Computed values

The Ta_{Hf}–Si_{Hf} complex in ferroelectric orthorhombic HfO2 (charge -2, spin 1/2, about C1 symmetry, nucleus: Hf with 7 O at 2.01 to 2.38 Å, 3.36 Å from the atom with the most spin) was studied in PBEsol on HSE06 geometries (remark: the electron may be partly the host's own), where its integrated spin magnetization in the atom's Voronoi volume equals 0.008 electrons. Within hybrid DFT (HSE06), a vanadium substitutional on Si in 4H-CSi (space group P6_3mc) (4H polytype, charge 0, spin 1/2, on the quasi-cubic site of Si, about Cs symmetry, nucleus: Si with 4 C at 1.87 to 1.89 Å, 3.09 Å from the atom with the most spin, mean of 2 alike, the higher in isotropic coupling's size of 2 such) is found to have an integrated spin magnetization in the atom's Voronoi volume of 0.007 electrons, a net s-electron spin within the atom's projector augmented-wave sphere of 0.003 electrons and a PAW-sphere p spin population of the atom of 0.004 electrons. Ir_{Zr} in monoclinic O2Zr (space group P2_1/c) (charge +1, spin 1, about C1 symmetry, nucleus: Zr with 7 O at 2.04 to 2.39 Å, 3.37 Å from the atom with the most spin) was studied in hybrid DFT (HSE06) (remark: the ground state is unsure), where its integrated spin magnetization in the atom's Voronoi volume equals 0.003 electrons, its net s-electron spin within the atom's projector augmented-wave sphere equals 0.002 electrons, its PAW-sphere p spin population of the atom equals 0.001 electrons and its d-orbital spin population in the atom's PAW sphere equals 0.001 electrons. The In_{Sn}–Al_{Sn} complex in tetragonal rutile O2Sn (charge -1, spin 1/2, about Cs symmetry, nucleus: Sn with 6 O at 2.02 to 2.11 Å, 3.72 Å from the atom with the most spin) was studied in hybrid DFT (HSE06), where its integrated spin magnetization in the atom's Voronoi volume equals 0.000 electrons. Within r2SCAN on HSE06 geometries, the Hf_{Al}–Ge_{Al} complex in wurtzite AlN (charge -1, spin 1/2, about Cs symmetry, nucleus: Al with 4 N at 1.86 to 1.90 Å, 3.33 Å from the atom with the most spin, mean of 2 alike) is found to have an integrated spin magnetization in the atom's Voronoi volume of 0.008 electrons. Within hybrid DFT (HSE06), the Vac_{Ga}–S_{P} complex in zinc-blende GaP (space group F-43m) (charge -1, spin 1/2, about Cs symmetry, nucleus: Ga with 4 P at 2.33 to 2.38 Å, 2.33 Å from the atom with the most spin, mean of 2 alike) is found to have an integrated spin magnetization in the atom's Voronoi volume of 0.005 electrons, a net s-electron spin within the atom's projector augmented-wave sphere of -0.003 electrons, a PAW-sphere p spin population of the atom of -0.001 electrons and a d-orbital spin population in the atom's PAW sphere of 0.005 electrons. Within hybrid DFT (HSE06), W_{i} in wurtzite GaN (charge +1, spin 1/2, about Cs symmetry, nucleus: Ga with 4 N at 1.93 to 1.96 Å, 4.01 Å from the atom with the most spin, mean of 2 alike) is found to have an integrated spin magnetization in the atom's Voronoi volume of 0.002 electrons and a d-orbital spin population in the atom's PAW sphere of 0.001 electrons. Within r2SCAN on HSE06 geometries, the N_{O}–Hf_{Y} complex in bixbyite O3Y2 (charge +1, spin 1/2, on the Y site with 6 O at a mean 2.28 Å, about C1 symmetry, nucleus: Hf with 5 O at 2.10 to 2.18 Å and 1 N at 2.14 Å, part of the defect, 2.14 Å from the atom with the most spin) is found to have an integrated spin magnetization in the atom's Voronoi volume of -0.018 electrons. Within PBEsol on HSE06 geometries, the O_{i}–Ge_{La} complex in hexagonal La2O3 (charge 0, spin 1/2, about C1 symmetry, nucleus: La with 7 O at 2.37 to 2.67 Å, 2.63 Å from the atom with the most spin) (remark: this charge is never the stable one) is found to have an integrated spin magnetization in the atom's Voronoi volume of -0.001 electrons. Within r2SCAN on HSE06 geometries, Cu on Ge's site in diamond-cubic Ge (space group Fd-3m) (at the measured lattice, charge -2, spin 1/2, about Cs symmetry, nucleus: Ge with 4 Ge at 2.44 to 2.46 Å, 6.0 Å from the atom with the most spin) (remark: probably depends on the cell's size; sensitive to the k-mesh) is found to have an integrated spin magnetization in the atom's Voronoi volume of 0.017 electrons. Within hybrid DFT (HSE06), Ti_{i} in diamond cubic Si (charge 0, spin 1, about C3v symmetry, nucleus: Si with 4 Si at 2.34 to 2.35 Å, 4.52 Å from the atom with the most spin, mean of 6 alike) (remark: the ground state is unsure) is found to have an integrated spin magnetization in the atom's Voronoi volume of 0.003 electrons and a net s-electron spin within the atom's projector augmented-wave sphere of 0.001 electrons. Al on Hf's site next to Y on Zr's site in HfZrO4 (space group Pc) (polar orthorhombic phase, Hf and Zr in alternate (001) planes, charge -1, spin 1/2, about C1 symmetry, nucleus: Hf with 7 O at 2.02 to 2.37 Å, 2.37 Å from the atom with the most spin) was studied in DD-PBE0 on HSE06 geometries (remark: this charge is never the stable one), where its integrated spin magnetization in the atom's Voronoi volume equals -0.009 electrons. Ag_{i} in β-N4Si3 (charge -2, spin 1/2, about Cs symmetry, nucleus: Si with 4 N at 1.80 to 1.92 Å and 1 Si at 2.37 Å, with the most spin, mean of 2 alike) was studied in hybrid DFT (HSE06) (remark: this charge is never the stable one), where its integrated spin magnetization in the atom's Voronoi volume equals 0.187 electrons, its net s-electron spin within the atom's projector augmented-wave sphere equals 0.017 electrons, its PAW-sphere p spin population of the atom equals 0.052 electrons and its d-orbital spin population in the atom's PAW sphere equals 0.027 electrons. The O_{P}–N_{P} complex in zinc-blende InP (charge 0, spin 1/2, about Cs symmetry, nucleus: In with 1 N at 2.25 Å and 2 P at 2.63 Å, with the most spin) was studied in hybrid DFT (HSE06), where its integrated spin magnetization in the atom's Voronoi volume equals 0.331 electrons, its net s-electron spin within the atom's projector augmented-wave sphere equals 0.131 electrons, its PAW-sphere p spin population of the atom equals 0.131 electrons and its d-orbital spin population in the atom's PAW sphere equals 0.004 electrons. Within r2SCAN on HSE06 geometries, the Y_{Hf}–La_{Hf} complex in tetragonal HfO4Si (space group I4_1/amd) (charge 0, spin 1, about C1 symmetry, nucleus: Y with 8 O at 2.19 to 2.60 Å, part of the defect, 5.77 Å from the atom with the most spin) (remark: the defect's images may have set the spin's place) is found to have an integrated spin magnetization in the atom's Voronoi volume of -0.002 electrons. Au_{Si} in zinc-blende Si0.5Ge0.5 (an ordered alloy, charge 0, spin 1/2, about Cs symmetry, nucleus: Si with 4 Ge at 2.40 to 2.42 Å, 4.5 Å from the atom with the most spin, mean of 2 alike) was studied in PBEsol on HSE06 geometries (remark: not the lowest state that a search found; the ground state is unsure; sensitive to the k-mesh), where its integrated spin magnetization in the atom's Voronoi volume equals 0.014 electrons.